DFT results

Formula, Space group, Case, Method, Mean distance from C to 3 Mo neighbours (for the defect's C) [Å]
2H-molybdenum disulfide, P6_3/mmc, "carbon at the sulfur position (C_S), 2H phase, experimental lattice constants, charge state 0, C_3v symmetry", RPBE, 2.023